First-principles data

| compound | space group | system | functional | remark | result |
|---|---|---|---|---|---|
| MgO | Fm-3m | B on Mg's site, in its lowest form at each charge | r²SCAN | not checked against measurements | acceptor ionization energy (0/-) 5.44 eV; pressure dependence of the (0/-1) level above EV, d(ET − EV)/dP 51 meV/GPa; pressure coefficient of the depth of the (0/-1) charge transition level below the conduction band edge 10 meV/GPa |
| alpha-quartz silica | P3221, trigonal | Ge substituting for Si neighboring B substituting for Si, charge 0, spin 1/2, about C1 symmetry, nucleus: Si with 4 O at 1.61 to 1.62 Å, 3.92 Å from the atom with the most spin | HSE | the isotropic part lacks core polarization | A_iso(²⁹Si) 0.55 MHz; axial component b of the ²⁹Si hyperfine tensor (A∥ = a + 2b) -0.24 MHz |
| adsorbed CH3C(CH2)CH3 on Si-terminated tetragonal WSi2(112) | - | - | optB88-vdW//rev-vdW-DF2 | the same calculation in rev-vdW-DF2 missed its lab check | surface binding energy of the adsorbate, Eb (negative if bound) -1.26 eV; formation energy with CH4(g) and H2(g) as reference states 2.01 eV |
| wurtzite AlN with 16.7% In on the cation sublattice | - | (0001) film at +2% biaxial strain, one quasi-random Al40In8N48 cell, lowest unconstrained path found for polarization reversal in 48 formula units | HSE06 on r2SCAN+rVV10 geometries | not checked against measurements | polarization reversal barrier 81.9 meV per formula unit |
| clean Mo(110) vs. amorphous SiO2 with 4.1 OH/nm² | - | initial uptake of bis(ethylbenzene)molybdenum after the inhibitor pyridine (100 Pa; a full layer wherever it stays), precursor at 10 Pa | transition-state theory on optB88-vdW//r2SCAN+rVV10 (no better than guessing on published processes) | r2SCAN+rVV10 missed its lab check on sticking probabilities; first steps on ideal surfaces, not a film's selectivity; one patch of a glass that a learned potential made; the limits are for a further step that takes 1 s or no time; the slab has a lower form; this approach missed its lab check on selectivity; uptake on Mo(110) may be too high; uptake on SiO2 is rough | minimum log10 ratio of the uptake rate on Mo(110) to that on SiO2 at 150 °C -16.5; minimum log10 ratio of the uptake rate on Mo(110) to that on SiO2 at 250 °C -12.5; minimum log10 ratio of the uptake rate on Mo(110) to that on SiO2 at 350 °C -10.6; maximum log10 ratio of uptake rates, Mo(110) over SiO2, at 150 °C (upper bound) -13.4; maximum log10 ratio of uptake rates, Mo(110) over SiO2, at 250 °C (upper bound) -8.3; maximum log10 ratio of uptake rates, Mo(110) over SiO2, at 350 °C (upper bound) -4.7 |
| gallium atom replacing indium in a free-standing InSe monolayer | - | - | HSE | such sites, shapes and spins missed their lab check | N_↑ − N_↓ (q = 0) 0.0 μB; nearest-neighbour Ga–Se distance in charge state 0 2.48 Å; net Bader charge of Ga in the 0 charge state 0.76 e |
| BaTiO3 (barium titanate) | P4mm, tetragonal | tetragonal perovskite structure, in tension along [001], other stresses relaxed | r²SCAN | in r2SCAN the structure is unstable, or nearly so, even before it's strained; the structure may change to another form before the highest stress | volume change at 55% tensile strain 34.2 %; volume change at 57.5% tensile strain 37.9 % |
| gas-phase reaction Al(N(CH3)2)2Br → AlH(N(CH3)2)Br + CH3NCH2 | - | - | r2SCAN+rVV10//PBE0-D3(BJ) | not checked against measurements | reaction enthalpy at 298 K 172.1 kJ/mol |
| amorphous Al2O3 with 7.2 OH/nm² | - | reaction [C6H6N]* + Mo(MeCp)(CO)2(NO) → [C6H6N]Mo(MeCp)(CO)(NO)* + CO (Mo(MeCp)(CO)2(NO) = dicarbonyl(methylcyclopentadienyl)(nitrosyl)molybdenum) at a full inhibitor layer of aniline (bound by aniline + OH* → C6H6N* + H2O; 4.5 per nm²), 1.11 nm² cell, gas at 10 Pa | transition-state theory on optB88-vdW//r2SCAN+rVV10 | not checked against measurements; from a constrained structure, not a true saddle; one patch of a glass that a learned potential made; the final products' energy is unknown; the slab has a lower form; with estimated vibrations | log10 of the site-normalized net reaction rate in s⁻¹ at 150 °C, with competing channels neglected -51.8; log10 of the site-normalized net reaction rate in s⁻¹ at 250 °C, with competing channels neglected -42.4; log10 of the site-normalized net reaction rate in s⁻¹ at 350 °C, with competing channels neglected -36.0 |
| m-zirconia | - | Os substituting for Zr, net spin 1 μB at charge -1 and 0 μB at charge -2 | HSE | - | configuration-coordinate difference ΔQ between the q = -1 and q = -2 equilibrium geometries 4.10 amu^½ Å; maximum displacement of any atom between the q = -1 and q = -2 geometries 0.26 Å |
| electron-attachment-induced fragmentation of vapor-phase SnF(NH2)3 into Sn(NH2)3⁻ and neutral F | - | - | CCSD(T)//ωB97X-D3(BJ) | not checked against measurements | Eth (thermochemical, 0 K) 3.03 eV |
| the gas-phase dissociative ionization e⁻ + SiF(NH3) → Si(NH3)⁺ + F + 2 e⁻ | - | - | CCSD(T)//ωB97X-D3(BJ) | not checked against measurements | Eth (thermochemical, 0 K) 12.30 eV |
| gas-phase ion-pair formation e⁻ + BMe2(NMe3) → BMe2⁻ + NMe3⁺ + e⁻ | - | - | r2SCAN-D4//ωB97X-D3(BJ) | not checked against measurements | Eth (thermochemical, 0 K) 8.64 eV |
| dissociative electron ionisation of an isolated MnI(CO)2 molecule giving neutral Mn(CO)2, I⁺ and 2 outgoing electrons | - | - | ωB97M-V//ωB97X-D3(BJ) | not checked against measurements; includes a large, rough spin-orbit shift | Eth (thermochemical, 0 K) 13.56 eV |
| gas-phase ion-pair formation e⁻ + TiMeCl3 → TiCl3⁻ + CH3⁺ + e⁻ | - | - | B2GP-PLYP-D3(BJ)//ωB97X-D3(BJ) | not checked against measurements | Eth (thermochemical, 0 K) 10.09 eV |
| wz-AlN:Zn,Si with 8.33% Zn and 8.33% Si as percentages of all cation sites | - | stress-free, one quasi-random Al40Zn4Si4N48 cell, single domain | LDA | not checked against measurements | C11 386 GPa; C12 143 GPa; C13 113 GPa; C33 370 GPa; C44 110 GPa |
| Cl replacing O in the W(110) / a-Al2O3 / W(110) stack with 6.2 O atoms per nm² in excess | - | 1.8 Å from the electrode's outer plane at interface 1, at a site bonded to 1 Al + 3 W, 8.8×10¹³ per cm² | r²SCAN | one site in one model; the defect moves or rebonds away from this site; unstable Bader basins | Bader electron transfer from the defect to the electrode 0.66; net atomic charge of Cl from Bader analysis -0.72 e |
| NiSi (nickel monosilicide) | Pnma, orthorhombic | freestanding 0.83 nm thick membrane with (010) surface orientation, made, 5 atomic layers, 300 K, current along [001] | r²SCAN | not checked against measurements | width-normalized ballistic conductance 4.55 G₀/nm; ballistic conductance per unit area 0.423 ×10¹⁵ S/m²; ballistic conductance per unit area normalised by its bulk value 0.841; σ/σ_bulk in the constant relaxation time approximation with τ = τ_bulk 0.498 |
| hcp Ru(0001)/3.5 Si atoms per nm²/hcp Ru(0001) junction | - | listed from the bottom up, close-packed rows parallel | r²SCAN | an idealized interface | Bader net charge per nm² of interface, Si 1.2 e/nm² |
| gas-phase dissociative electron attachment e⁻ + AsHEt → AsEt⁻ + H | - | - | ωB97M-V//ωB97X-D3(BJ) | not checked against measurements | Eth (thermochemical, 0 K) 2.11 eV |
| gas-phase dissociation Co(allyl)(CO) → Co(CO) + allyl | - | - | B2GP-PLYP-D3(BJ)//ωB97X-D3(BJ) | not checked against measurements | BDE(0 K) 2.92 eV |
| transition state of the gas-phase reaction MoOF4 + SiF(OH)(OSiH3)2 → MoO(OSiF(OSiH3)2)F3 + HF | - | singlet path; second reactant: a molecular model of a silanol beside a fluoride; surface modeled: silica | ωB97X-V | - | magnitude of the imaginary vibrational frequency 694 cm^-1; Hirshfeld charge of the first reactant fragment 0.00 e |
| InGaZnO4 quenched into the amorphous state at 3 K ps⁻¹ | - | Zn atom (neighbours O at 1.90, 1.93 and 1.96 Å; H at 1.73 Å; nearest metal In at 3.04 Å; 1.73 Å from the defect) at interstitial H (charge -1; as H on metal; nearest metals Zn at 1.7 Å, In at 1.8 Å, In at 2.8 Å, Ga at 3.3 Å and Zn at 3.5 Å) | r²SCAN | not checked against measurements; a learned potential made the glass; usually not the lowest form at this charge; without the cell's charged background, about 0.2 eV higher per unit of positive charge; with the core hole its sign may differ | initial-state chemical shift of the Zn 1s binding energy from its mean in the defect-free film 0.21 eV; initial-state contribution to the Zn 1s binding energy shift, referenced to the same atom with no defect present 0.36 eV |
| IrCl dissociation step (IrCl(a) → Ir(a) + Cl(a)) on Ir(111) with an existing oxygen adlayer of 9.7 atoms/nm² | - | 1.03 nm² cell | r2SCAN+rVV10//rev-vdW-DF2 | this method puts whole depositions too far uphill; the layer rearranges into a higher form than its reference, and a lower one may exist; the search may have missed a lower arrangement of the layer | ΔE_rxn (species adsorbed separately) 0.62 eV |
| clean (110) surface of molybdenum | - | reaction SiH3(NiPr2) → SiH2(NiPr2)* + H* (SiH3(NiPr2) = (diisopropylamino)silane) at a full inhibitor layer of aniline (bound by aniline → C6H6N* + ½ H2; 2.6 per nm²), 1.54 nm² cell | r2SCAN+rVV10 | - | partial charge of the reacting Mo atom at the transition state from Bader analysis 0.19 e; partial charge of the reacting Si atom at the transition state from Bader analysis 2.12 e; partial charge of the reacting H atom at the transition state from Bader analysis -0.37 e |
| fluorinated monoclinic HfO2(-111), with 18.3 F per nm² | - | ligand transfer F* + Al(CH3)3 → CH3* + AlF(CH3)2, which hands CH3 to a top Hf atom (originally bonded to 5 F and 3 O), 1.31 nm² cell | transition-state theory on RPBE//r2SCAN+rVV10 | r2SCAN+rVV10 missed its lab check on barriers; a higher saddle may lie on the way; the products lie above the transition state; the starting site has a lower form; the surface is metastable, as it has a lower form | log10(rate/s⁻¹) per free site, from the gas at 1 Torr and 150 °C -10.2; log10(rate/s⁻¹) per free site, from the gas at 1 Torr and 250 °C -8.4; log10(rate/s⁻¹) per free site, from the gas at 1 Torr and 350 °C -7.2 |
| the reaction SiClF* → SiCl* + F* on Si-terminated C54-TiSi2(111) | - | - | RPBE//rev-vdW-DF2 | - | barrier height from the adsorbed reactant to the transition state 0.80 eV |
| gas-phase dissociative ionization e⁻ + Ir(acac)(CO) → Ir(CO)⁺ + acac + 2 e⁻ | - | acac: acetylacetonato | ωB97M-V//ωB97X-D3(BJ) | not checked against measurements | Eth (thermochemical, 0 K) 11.92 eV |
| F⁻ attack on a SiF3-GeH3 cluster representing SiGe with Si–Ge bond rupture in aqueous medium | - | 3 further explicit waters, etchant at 1 mol/L, associative path | ωB97M-V/SMD//B3LYP-D4 | this method missed its lab check | relative electronic energy of the pre-reactive complex (separated reactants set to zero) -15.3 kJ/mol; electronic energy of INT1 (adduct) relative to the isolated reactants -90.7 kJ/mol; electronic energy of transition state 2, where the silicon–oxygen bond forms, relative to infinitely separated reactants -75.4 kJ/mol; ΔEel(separated reactants → adduct IM2) -91.8 kJ/mol; TS3 electronic energy (Si-Ge bond breaks, vs. free reactants) -44.9 kJ/mol; electronic energy of the third intermediate relative to the separated reactants (with the bond broken and a new group on the center) -53.9 kJ/mol |
| β-gallium oxide | - | vacancy on the Ga sublattice neighboring Si substituting for Ga, charge -2, on the Ga site with 4 O at 1.84 to 1.87 Å, atom: O with 1 Si at 1.75 Å and 2 Ga at 1.95 Å, 1.7 Å from the defect | r2SCAN ΔSCF | such values missed their lab check | O 1s XPS chemical shift vs. the equivalent site in the defect-free crystal -0.87 eV; O 1s binding energy minus its site-averaged value in the defect-free lattice -1.09 eV; O 1s initial-state CLS vs. the equivalent site in defect-free bulk -1.12 eV; final-state contribution to the O 1s core-level shift relative to the same site in the perfect crystal 0.25 eV |
| Co(TMEDA)Cl2* conversion to Co(TMEDA)Cl* by reaction with AlI3* (by-product AlClI3*) on the Al/Co-terminated CoAl(110) slab | - | tmeda: tetramethylethylenediamine | r2SCAN+rVV10//rev-vdW-DF2 | the same calculation in rev-vdW-DF2 missed its lab check; the energy of spin polarization is rev-vdW-DF2's; an adsorbate has partly split; may be too high, as its change with spin is borrowed; only an estimate, as no saddle converged; the slab's lower magnetic state isn't used; further bonds break past the saddle | reaction barrier referenced to the separately adsorbed reactants 0.23 eV |
| reaction GeF2(OH)(g) + e⁻ → GeF2⁺(g) + OH(g) + 2e⁻ | - | - | B2GP-PLYP-D3(BJ)//ωB97X-D3(BJ) | not checked against measurements | Eth (thermochemical, 0 K) 13.44 eV |